DFT results

When the point defect H_O (site 1 of 3) in monoclinic Bi₂O₆S (No. 15) (8.33% H-doped) is calculated with HSE06, the calculated largest eigenvalue gap in the neighborhood of the Fermi level is 3.184 eV and the calculated ε(lowest unoccupied) − ε(highest occupied) is 0.000 eV.

When the neutral point defect Vac_Ag in tetragonal Ag₂FePd₉ (No. 123) (cell size N_atoms = 24) is calculated with MS0, the D(E) averaged from about 0.4 eV below to about 0.4 eV above EF is 0.838 states/eV per atom, the near-EF spin polarization is -20.39 %, the net magnetic moment of the simulation cell (spin only) is 12.17 Bohr magnetons and the highest spin magnetic moment among all atomic sites is 3.544 Bohr magnetons.

When the point defect Se_Br (site 2 of 2) in monoclinic AsBr₂Ca₄P (No. 10) (1-in-8 replacement) is calculated with PBEsol (remark: doubtful), the net magnetic moment of the simulation cell (spin only) is 0.164 Bohr magnetons and the highest spin magnetic moment among all atomic sites is 0.018 Bohr magnetons.

We ran revTPSS on tetragonal CaGe₆Mg₈Sr (No. 139) (remark: doubtful: it includes the strain energy of another functional's geometry) and found that its energy relative to the composition-weighted average of SrMg₄Ge₃ and CaMg₄Ge₃ in their P4/mmm forms is 1.088 meV/atom.

We ran LDA on orthorhombic SnZr₄ (No. 74) (remark: doubtful: it includes the strain energy of another functional's geometry) and found that its formation energy per atom is -0.2 eV/atom.

When the neutral point defect Seᵢ in monoclinic Mo₃Se₅Te₃W (No. 6) (cell size N_atoms = 24) is calculated with HSE06 (remark: doubtful: the cell, or its vacuum, may be too small for this result), the calculated largest eigenvalue gap in the neighborhood of the Fermi level is 0.737 eV and the calculated ε(lowest unoccupied) − ε(highest occupied) is 0.737 eV.

We ran HSE06 on orthorhombic Cd₂Cs₂KMg₂RbSb₄ (No. 42) and found that its average distance d_avg from K to the 8 nearest atoms is 3.673 Å.

We ran r2SCAN on Au substituting for Nb (site 1 of 2) in BiNbO4 (P-1) (1 in 4) and found that its unit-cell parameter a is 5.574 Å, its cell length b is 7.654 Å, its lattice constant c is 7.801 Å, its average distance from the dopant site to its 6 nearest neighbors is 1.996 Å and its volume change per atom is -1.554 %.

When the neutral point defect Vac_Sr in orthorhombic AgAl₂MgSr (No. 44) (cell size N_atoms = 25) is calculated with r2SCAN+D3(BJ), the D(E) averaged from about 0.4 eV below to about 0.4 eV above EF is 0.472 states/eV per atom.

When the (110) surface plane of tetragonal CoCrMn₂ (No. 123) (8.1 Å thick film) is calculated with LDA (remark: doubtful: it includes the strain energy of another functional's geometry), the surface formation energy is 3.1 J/m^2.

When a sheet of rhombohedral MgO₆Si₂Sn (No. 146) (3-layer) is calculated with r2SCAN-L (remark: doubtful), the CBM depth below vacuum is 0.7 eV.

When the point defect Cu_Ru (site 2 of 3) in monoclinic Al₇Rh₂Ru₅ (No. 10) (1-in-10 replacement) is calculated with r2SCAN, the ΔE_sub is 0.2 eV.

We ran HSE06 on the point defect Sn_Bi in a sheet of BiSiTe₃ (16.7% Sn-doped) and found that its ionization potential (IP) is 5.1 eV.

When As9Se4S2 (P-1) is calculated with rev-vdW-DF2, the calculated band gap is 0.0 eV.

We ran SCAN+rVV10 on the (100) surface plane of triclinic AlSbTe₃ (No. 2) (8.1 Å thick film) and found that its ionization potential (IP) is 5.5 eV.

We ran PBEsol on the neutral point defect Vac_Te (site 3 of 7) in trigonal Mo₂STe₇W₂ (No. 156) (supercell size: 36 atoms, reference: pure elements) (remark: doubtful: it includes the strain energy of another functional's geometry) and found that its energy of formation is 2.6 eV.